- α-aluminum(III) oxide (R-3c), Fe interstitial (Fe$_{\mathrm{i}}$), charge 0, spin 1, about S6 symmetry, nucleus: Al with 6 O at 1.87 to 2.05 Å and 1 Fe at 2.13 Å, 2.13 Å from the atom with the most spin, mean of 2 alike: HSE06 hybrid DFT ²⁷Al C$_{Q}$ -10.8 MHz, quadrupolar asymmetry parameter η$_{Q}$ 0.00, local spin population from Voronoi analysis -0.030 electrons, PAW-sphere s spin population of the atom -0.013 electrons, p contribution to the site's PAW-sphere spin magnetisation -0.011 electrons, N$_{d}$↑ − N$_{d}$↓ in the atom's PAW sphere -0.004 electrons
- w-aluminium nitride, substitutional C on the Al site (CAl), charge -2, spin 1/2, about Cs symmetry, nucleus: Al with 4 N at 1.88 to 1.95 Å, 3.15 Å from the atom with the most spin, mean of 2 alike: r2SCAN on HSE06 geometries (remark: this charge is never the stable one) ²⁷Al C$_{Q}$ -3.56 MHz, local spin population from Voronoi analysis 0.013 electrons